Computed values

## h-BN [P63/mmc], C on B's site next to Mg on B's site, at the measured lattice, charge -1, spin 1/2, about C1 symmetry, nucleus: B with 3 N at 1.44 to 1.46 Å, 2.48 Å from the atom with the most spin
DD-PBE0 on HSE06 geometries results
remark: this charge is never the stable one
a_iso(¹¹B): 3.89 MHz
axial part b of the boron-11 hyperfine tensor (where A∥ = a + 2b): 2.79 MHz
CQ(¹¹B): 3.38 MHz
Voronoi atomic spin population ρ: 0.044 electrons